Simulation summary

HfZrN2 in Pm, neutral Hf vacancy (site 3 of 3), 24-atom cell, from the pure elements by SevenNet-0 (machine-learned potential) -> formation energy E_f 2.83 eV
ordered Ge0.3125Si0.6875 in Pm, neutral vacancy on the Ge sublattice (V_Ge) (site 4 of 5), 32-atom supercell, Si-rich conditions by PBE (remark: doubtful: it includes the strain energy of another functional's geometry) -> formation energy E_f 2.98 eV
TiNb2CN2 in P-3m1, neutral N-on-C antisite (N_C), 24-atom cell, μi = μi(pure element) by PET-OMAD-S (machine-learned potential) -> formation energy E_f -1.39 eV
ordered Ga0.5Al0.5P0.25Sb0.75 in R3m, neutral P-on-Ga antisite (P_Ga) (next to 3 P and 1 Sb), 32-atom cell, μi = μi(pure element) by MACE-MPA-0 (machine-learned potential) -> formation energy E_f 1.83 eV
Al3PAs2 in P3m1, neutral P-on-As antisite (P_As) (site 1 of 2), 54-atom cell, μi = μi(pure element) by PBE -> formation energy E_f -0.29 eV
LaTh3Zn2 in Fmm2, neutral La vacancy, 24-atom cell, from the pure elements by r2SCAN+D3(BJ) -> formation energy E_f 2.63 eV
LiBC in P6_3/mmc, neutral vacancy on the B sublattice (V_B), 54-atom cell, μi = μi(pure element) by PBE -> formation energy E_f 4.92 eV
ordered GaTe0.25Se0.75 in P3m1, neutral H interstitial (H_i), 32-atom cell, μi = μi(pure element) by PBE+D3 (remark: doubtful: it includes the strain energy of another functional's geometry) -> formation energy E_f 1.25 eV